DFT results

GGA-PBEsol predicts that MnLiKO2 [C2/m] (ferromagnetic order) has a volume of 13.3 Å³ per atom. PET-OMat-S (machine-learned potential) gives Au3Cu5Co2Fe2 [Cm] a lowest optical phonon at the zone centre (negative if imaginary) of 36.57 cm⁻¹.